Computed values

With transition-state theory on HSE06-D3(BJ)//r²SCAN+rVV10, we obtain for the reaction O-H* + MoO2Cl2 → O-MoO2Cl* + HCl at a full inhibitor layer of bis(dimethylamino)dimethylsilane (bound by SiMe2(NMe2)2 + H* → SiC4H12N* + C2H7N; 2.1 per nm²), less one molecule per cell, on a-SiO2 slab with 4.1 surface OH per nm² (1.45 nm² supercell, gas pressure 10 Pa) (remark: not checked against measurements; a higher saddle may lie on the way; an unconfirmed saddle; one patch of a glass that a learned potential made; the reference layer relaxed to a lower form; the slab has a lower form; with estimated vibrations) a log10(net TOF / s⁻¹) at 250 °C, without competing reactions of -1.5, a log10(net TOF / s⁻¹) at 400 °C, without competing reactions of -1.4 and a log10(net TOF / s⁻¹) at 550 °C, without competing reactions of -1.2.